Computed values

According to r2SCAN, Ta3Mo5 [P4mm, no. 99] has a ΔEf of -0.14 eV/atom. According to HSE06, BeGaAlSe4 [I-4, no. 82] (ε_biax = +1.6% in the (001) plane) has an out-of-plane strain ε⊥ for the (001) orientation of -1.489 %.